Q: What does r²SCAN+rVV10//rev-vdW-DF2 give for the surface step Al(C₂H₅)₃Cl* + Cu* → Al(C₂H₅)₂Cl* + Cu(C₂H₅)* on the Al/Cu-terminated (001) surface of η2-CuAl, indexed with axes b < c < a (remark: this method puts whole depositions too far uphill)?
A: The reaction energy (each species adsorbed separately) is -1.06 eV.

Task: estimate the DD-r²SCAN result for magnesium replacing scandium (MgSc) in cubic scandium(III) oxide (#206) (Sc site with O coordination number 6 and average bond distance 2.12 Å, supercell moment 1 μB for charge 0, 0 μB for charge -1, metastable atomic arrangement for charge -1) (remark: the same atoms are lower as another defect; from an extrapolated curve; such values missed their lab check).
Answer: relaxation energy (charge 0, from the geometry of charge -1) 1.24 eV and Huang Rhys factor (charge 0, from the geometry of charge -1) 26

Q: What does r²SCAN+rVV10 give for the band of the bend of OH bonded to Ga and In (one mode per cell) at the reacting site after the step O-HfCl3* + H2O → O-HfCl2(OH)* + HCl (earlier: HfCl4 binds at O-H and loses Cl as HCl) on a-InGaZnO₄ with 6.9 surface OH sites per nm² (1.2 nm² supercell) (remark: such values missed their lab check in r2SCAN+rVV10; one small patch, and a learned potential made the glass; other bonds also changed, which the equation doesn't show; the product may have lower forms)?
A: The harmonic wavenumber is 961 cm-1 and the harmonic wavenumber with D in place of H is 719 cm-1.

Q: What does LC-ωPBE-D3(BJ)/SMD//B3LYP-D4 give for the wet-etch step hydrolysing the Si-H bond of Si(GeH₃)₃-H (SiGe cluster model) with water and assisting H₃PO₄ (adduct-free direct pathway, 1 M etchant, 3 added explicit waters) (remark: this method missed its lab check)?
A: The Gibbs energy of the reactant complex relative to the separated reactants (25 °C) is 27.9 kJ/mol, the Gibbs energy of the transition state relative to the separated reactants (Si-O forms, Si-H breaks and 4 H transfers, 25 °C) is 142.7 kJ/mol and the Gibbs energy of the product complex relative to the separated reactants (25 °C) is -7.2 kJ/mol.

Q: What does DFT-HSE06 give for a boron–vacancy defect pair (BBe–VBe) in wurtzite beryllia (lowest-energy configuration for each charge state) (remark: not checked against measurements)?
A: The change in formation energy at a hydrostatic volume change of -1.5% (charge +1, Fermi level at the valence band top) is -7 meV, the change in formation energy at a hydrostatic volume change of +1.5% (charge +1, Fermi level at the valence band top) is -4 meV, the change in formation energy at -2% biaxial strain in the (001) plane (charge +1, Fermi level at the valence band top) is -17 meV, the change in formation energy at +2% biaxial strain in the (001) plane (charge +1, Fermi level at the valence band top) is 47 meV, the change in formation energy at -1% strain under uniaxial stress along [100] in the most favourable orientation (charge +1, Fermi level at the valence band top) is -30 meV and the change in formation energy at +1% strain under uniaxial stress along [100] in the most favourable orientation (charge +1, Fermi level at the valence band top) is -13 meV.

Q: What does ωB97X-D3(BJ) give for the gas-phase silylation Hf(N(CH3)2)4 + Si2H6 → Hf(N(CH3)2)3(SiH3) + SiH3N(CH3)2?
A: The Hf-N distance (reacting bond in the first reactant) is 2.05 Å, the Hf-N Mayer bond order (reacting bond in the first reactant) is 1.04, the Hirshfeld charge on the Hf in the first reactant is 0.70 e, the Si-Si distance (reacting bond in the second reactant) is 2.33 Å, the Si-Si Mayer bond order (reacting bond in the second reactant) is 0.95 and the Hirshfeld charge on the Si at the reaction site in the second reactant is 0.2 e.

Q: What does DFT-r2SCAN give for an In atom (bonded to 6 O at 2.07 to 2.43 Å) in amorphous InZnO_x (In/Zn = 5/1) (undefected host, quenched structure no. 4) (remark: such values missed their lab check, which had only other elements; a learned potential made the glass)?
A: The quadrupole coupling C_Q of ¹¹⁵In is 183 MHz and the field-gradient asymmetry η is 0.63.

Q: What does rev-vdW-DF2 give for the elementary step CH₂C(CH₂)N* → CH₂CN* + CH₂* on HfN(100) with mixed Hf/N termination (remark: not checked against measurements)?
A: The reaction energy (each species adsorbed separately) is 0.64 eV.

Q: What does r²SCAN+rVV10 give for a Cl atom (in AlCl2; bonded to Al; one of 2 alike) of reacted AlMeCl2 (split into AlCl2 (on Co) and CH3 (on Si)) on pristine CoSi₂(111) terminated by a complete Si–Co–Si triple layer (coverage 0.91 × 10¹⁴ cm⁻²) (remark: other products may be lower)?
A: The bond length Cl-Al is 2.11 Å and the height above the adsorbate-free surface's top heavy atom is 3.1 Å.

Q: What does RPBE//r²SCAN+rVV10 give for the removal of one surface atom as SiCl4(g) on H-terminated 4H-SiC(000-1) (one H per top C) with 9.2 H per nm² replaced by Cl (surface unit cell of 0.98 nm²) (remark: not checked against measurements; a rebuilt layer, which a real surface needn't reach; an upper bound; on the hexagonally stacked one of this polytype's two terraces)?
A: The removal energy (at the easiest site found, with any ligands taken from the surface) is 4.16 eV.

Q: What does DFT-r2SCAN give for an O atom (bonded to 2 In and 2 Ga; 3.47 Å from the defect) at interstitial H (charge +1; as a hydroxyl; nearest metals Ga at 2.5 Å, Ga at 2.6 Å, Ga at 2.8 Å, Ga at 2.9 Å and In at 3.1 Å) in amorphous InGaO_x (In/Ga = 1/2) (remark: such values missed their lab check; a learned potential made the glass; includes a lasting rearrangement of the glass)?
A: The quadrupole coupling C_Q of ¹⁷O is 2.96 MHz and the field-gradient asymmetry η is 0.47.

Task: estimate the ωB97M-V/SMD//B3LYP-D4 result for the first transition state in the aqueous cleavage of the Si-Si bond of Si(OH)3-Si(GeH3)3 (a cluster model of SiGe) by water (3 further explicit waters, in pure water, direct path with no adduct; at this point: Si-O forms, Si-Si breaks and H transfer).
Answer: Si-Si Wiberg bond order (bond to the leaving group) 0.39, intrinsic atomic orbital charge on the central Si 1.79 e, intrinsic atomic orbital charge on the leaving Si -0.33 e and Si-O Wiberg bond order (forming bond) 0.53

Q: What does PBE0-D3(BJ)//ωB97X-D3(BJ) give for the gas-phase dissociative ionization e⁻ + GaMe(NMe2) → GaMe + NMe2⁺ (rearranged) + 2 e⁻ (remark: not checked against measurements)?
A: The thermochemical threshold energy at 0 K is 7.43 eV.

Task: estimate the HSE06 ΔSCF result for an O atom (bonded to 2 Al at 1.77 to 1.79 Å and 1 In at 2.01 Å; bonded to the added In; 0.7 Å into the amorphous Al2O3 from the interface) at In on Al's site (charge 0; 1.4 Å into the amorphous Al2O3 from the interface) in a stack of amorphous Al₂O₃ film on amorphous InGaZnO₄ (remark: atoms' shifts narrowly missed their lab check; one small model of the interface; includes a wider rearrangement of the stack; atoms move off their sites).
Answer: core-level O 1s binding-energy shift (relative to the same atom without the defect) -0.16 eV

Task: estimate the DFT-HSE06 result for H_i defect in amorphous In-Hf-Zn oxide, cation ratio In:Hf:Zn = 3:1:2 (average over 3 sites with 2 In around the site) (remark: a learned potential made the glass; not checked against measurements; in r2SCAN it would probably ionise first at some sites).
Answer: lowest single-hop barrier (charge -1, from H on metal to a hydroxyl) 1.00 eV

Task: estimate the DFT-r2SCAN result for a near-interface O vacancy in a-Al₂O₃/β-Ga₂O₃(-201) (depth in a-Al₂O₃ = 3.1 Å, relative to interface 1) (remark: one site in one model; one charge is only metastable; a lower structure may be missing; the same calculation in HSE06 missed its lab check).
Answer: transition level above valence band of β-Ga2O3 (+2/+1) 4.22 eV and transition level above valence band of β-Ga2O3 (+2/0) 3.85 eV

Task: estimate the HSE06 ΔSCF on r²SCAN+rVV10 geometries result for a B atom (in B2H6; bonded to 3 H, and to O of the surface) of reacted B2H6 (rearranged) on La₂O₃(0001) (hexagonal phase, clean surface) (coverage 0.83 × 10¹⁴ cm⁻²) (remark: not checked against measurements; other products may be lower; a little less sure, as it converged slowly).
Answer: core-level B 1s binding-energy shift (relative to B bonded to 4 H and B in gaseous B2H6) -2.22 eV

Task: estimate the DD-PBE0 on HSE06 geometries result for a fluorine–lithium defect pair (FO–LiGa) in beta-gallia (#12) (charge +1, spin 1, on the Ga site with 4 O at a mean 1.84 Å and the O site with 3 Ga at a mean 1.91 Å, about Cs symmetry, nucleus: Ga with 4 O at 1.83 to 1.86 Å, 3.27 Å from the atom with the most spin) (remark: the sign means little, as η is near 1).
Answer: quadrupole coupling eQVzz/h of ⁶⁹Ga -16.4 MHz

Q: What does rev-vdW-DF2 give for the reaction of adsorbed H₂O with adsorbed oxygen to form 2 adsorbed OH on Rh(111) carrying 11.9 preadsorbed O atoms per nm² (1.01 nm² surface supercell) (remark: not checked against measurements)?
A: The reaction energy (each species adsorbed separately) is 0.73 eV.

Q: What does transition-state theory on HSE06-D3(BJ)//r²SCAN+rVV10 with a ωB97M-V cluster correction give for the etch step (*N)2(*NH)Sn(NH2) + HCl(g) → (*N)2(*NH)SnCl + NH3(g) (HCl replacing NH2; Sn in place of the reacting Si atom) on β-Si₃N₄(0001) slab capped with 6.0 NH₂/nm² and 6.0 NH/nm² (1.50 nm² supercell) (remark: r2SCAN+rVV10 missed its lab check on barriers; a higher saddle may lie on the way; the saddle covers only a later part of the step)?
A: The log10 of the rate constant of crossing the barrier in s⁻¹ (from the start of the path, 25 °C) is 8.7, the log10 of the rate constant of crossing the barrier in s⁻¹ (from the start of the path, 250 °C) is 10.6 and the log10 of the rate constant of crossing the barrier in s⁻¹ (from the start of the path, 600 °C) is 11.7.

Q: What does r²SCAN+rVV10 give for the band of the antisymmetric deformation of CH3 bonded to Si (6 modes per cell) at the reacting site before the step O-SiMe3* + AlMe3 → O-AlMe2* + SiMe4 (earlier: SiMe3(NMe2) binds at O-H and loses NMe2 as HNMe2) on hydroxylated α-Al₂O₃(0001) (15.3 bridging OH/nm²) (1.4 nm² supercell) (remark: such values missed their lab check in r2SCAN+rVV10)?
A: The harmonic wavenumber of the band's lowest mode is 1448 cm-1 and the harmonic wavenumber of the band's highest mode is 1489 cm-1.

Task: estimate the DFT-HSE06 result for near-interfacial oxygen vacancy in the Si₄O₅N₂/Si(001) system (distance to interface 2 = 4.8 Å, in a-Si₄O₅N₂, Si coordination number 2) (remark: one site in one model; shallow levels aren't counted).
Answer: stable charge across the gap of Si 0.00 e

Task: estimate the r²SCAN-D4/SMD//B3LYP-D4 result for the cleavage of the Si–O bond by aqueous F⁻ in the Si(OH)₂F-OSi(OH)₃ cluster model of SiO₂ (4 additional explicit water molecules, 1 M etchant, associative mechanism) (remark: this method missed its lab check).
Answer: Gibbs energy of the reactant complex relative to the separated reactants (25 °C) -25.3 kJ/mol, Gibbs energy of the first transition state relative to the separated reactants (Si-F forms, 25 °C) 3.8 kJ/mol, Gibbs energy of the intermediate relative to the separated reactants (adduct, 25 °C) -20.2 kJ/mol, Gibbs energy of the second transition state relative to the separated reactants (Si-O breaks, 25 °C) 34.0 kJ/mol and Gibbs energy of the product complex relative to the separated reactants (25 °C) -10.6 kJ/mol

Task: estimate the HSE06 on r²SCAN+rVV10 geometries result for a bilayer of boron phosphide on MoSSe (Se-Mo-S from the bottom) in AbA Cb stacking (stacking sequence read from the bottom up, capital letters denote anions, lattice-matched by strain) (remark: not checked against measurements).
Answer: computed band gap 1.36 eV

Task: estimate the DFT-r2SCAN result for one additional He atom incorporated in an amorphous Ta₄N₅ matrix (in one cell, at the highest saddle of the easiest endless path, with nearby atoms Ta 1.88, N 2.10, Ta 2.11, Ta 2.28 Å away) (remark: a learned potential made the glass).
Answer: imaginary vibrational frequency of He in the fixed host (lowest of three modes) 346 cm⁻¹, vibrational frequency of He in the fixed host (middle of three modes) 616 cm⁻¹ and vibrational frequency of He in the fixed host (highest of three modes) 986 cm⁻¹

Q: What does RPBE at r²SCAN's lattice give for a sulfur–nickel defect pair (S_Si–Niᵢ) in diamond cubic silicon (#227) (defect charge +2, C1 point symmetry)?
A: The bond length S-Ni (at the defect, 64-site cell, one k-point) is 2.181 Å.

Q: What does DFT-HSE06 give for a Si dangling bond (backed by two Si and one O) near the interface of SiO2 on Si(001) under 1.5% biaxial compression (0.7 Å into the Si from interface 2, total charge 0, reaction: Si• + H2 → Si-H + H) (remark: one path at one site in one model; the released atom ends up bonded, not free; this method missed its lab check)?
A: The forward barrier is 0.43 eV, the reverse barrier is 0.41 eV and the reaction energy (final less initial state) is 0.01 eV.

Q: What does r²SCAN ΔSCF on HSE06 geometries give for an O atom (bonded to 3 Al at 1.71 to 1.83 Å; 4.4 Å from the defect's centre; 5.0 Å into the amorphous Al2O3 from the interface at the Ga face (0001) of Al0.25Ga0.75N) at an O vacancy (charge +2; 3.6 Å into the amorphous Al2O3 from the interface at the Ga face (0001) of Al0.25Ga0.75N) in a stack of Al2O3 on Al0.25Ga0.75N(0001) (remark: atoms' shifts narrowly missed their lab check; one small model of the interface; the glass has partly ordered; includes a wider rearrangement of the stack)?
A: The core-level O 1s binding-energy shift (relative to the same atom without the defect) is 0.62 eV.

Q: What does PW6B95-D3(BJ)//ωB97X-D3(BJ) give for the gas-phase oxidative addition WCp2 + SiH2Cl2 → W(SiH2Cl)Cp2Cl (remark: the same calculation in ωB97M-V missed its lab check on transition metals' reaction enthalpies; strong spin-orbit coupling is left out)?
A: The reaction enthalpy at 298 K is -197.8 kJ/mol.

Q: What does HSE06 ΔSCF on r²SCAN+rVV10 geometries give for a C atom (in C12H29N3Ta; bonded to 3 H and C; C-C 1.53 Å) of reacted Ta(NtBu)(NEt2)3 (split into C12H29N3Ta (on O and Zr) and C4H10N (on Zr)) on bare monoclinic ZrO2(-111) (coverage 0.56 per nm²) (remark: not checked against measurements; other products may be lower)?
A: The core-level C 1s binding-energy shift (relative to C bonded to 3 H and C in gaseous Ta(NtBu)(NEt2)3, C-C 1.53 Å) is -0.11 eV.

Q: What does RPBE ΔSCF on r²SCAN+rVV10 geometries give for a C atom (in C11H19O2; bonded to O and 2 C; one of 2 alike) of reacted 2,2,6,6-tetramethyl-3,5-heptanedione (enol) (split into C11H19O2 (on Mo) and H (on O)) on Mo(110) surface with a 1/2 ML (2×1) oxygen overlayer in threefold sites (coverage 0.55 × 10¹⁴ cm⁻²) (remark: its lab check passed, but had no case like this; other products may be lower)?
A: The core-level C 1s binding energy (from the Fermi level, calibrated to one measured line) is 285.40 eV.

Task: estimate the RPBE//rev-vdW-DF2 result for the reaction Ti(N(CH3)2)2Cl2(g) + 8 SiH2I2(g) → TiSi2(s) + 4 SiI4(g) + 2 CH3NCH2(g) + 2 SiH3Cl(g) + 6 H2(g) (remark: this method missed its lab check, putting depositions too far uphill).
Answer: electronic reaction energy 3.19 eV, reaction free energy with each gas at 1 bar (200 °C) 0.51 eV, reaction free energy with each gas at 1 bar (300 °C) 0.05 eV and reaction free energy with each gas at 1 bar (400 °C) -0.42 eV